Calculated properties

Task: estimate the SG4 result for a 2D sheet of ordered W0.5Mo0.5O3 in No. 6 (2-layer slab) (remark: doubtful).
Answer: conduction band minimum below the vacuum level 6.76 eV